Computed values

intermetallic LiMg<sub>2</sub>Ga<sub>2</sub> (P4/m), wavelength: 250, thickness: 10
functional: PBEsol, for the best-conducting or the mean polarisation
remark: above a zero of ε1 at 1.94 eV that is too damped to count
lowest plasmon energy (best-conducting or mean polarization): 12.53 eV